Calculated properties

Cl-covered Si(001)-2×1, strained by −3.0% in its plane, reaction SiCl2(g) + Cl* → SiCl3* (insertion in a surface bond) at a surface Si atom, 2.22 nm² cell by ωB97M-V//r²SCAN+rVV10 with a CCSD(T) cluster correction (remark: not checked against measurements) => binding energy before reaction (negative if bound) -0.30 eV, E_rxn (product vs. separated reactants) -1.39 eV
clean Cu(111), reaction RuO4 → RuO3* + O* (dissociative adsorption), lateral cell area of 0.88 nm² by rev-vdW-DF2//r²SCAN+rVV10 (remark: not checked against measurements) => binding energy before reaction (negative if bound) -2.58 eV, reaction energy at the most stable site found, from separated reactants to product -2.12 eV
adsorbate-free β-Si3N4(0001), reaction AlMe2(OiPr) → AlMe(OiPr)* + Me* (dissociative adsorption), lateral cell area of 1.50 nm² by HSE06-D3(BJ)//r²SCAN+rVV10 (remark: not checked against measurements) => binding energy before reaction (negative if bound) -5.62 eV, E_rxn (product vs. separated reactants) -6.90 eV, reaction energy at the most stable site found, from separated reactants to product -7.00 eV
Cl/Ge(111), reaction SiH3(g) + Cl* → SiH3Cl(g) (abstraction by a radical) at a surface Ge atom, lateral cell area of 1.25 nm² by rev-vdW-DF2//r²SCAN+rVV10 (remark: not checked against measurements) => binding energy before reaction (negative if bound) -0.15 eV, ΔE_rxn from the separated reactants to the separated products -1.13 eV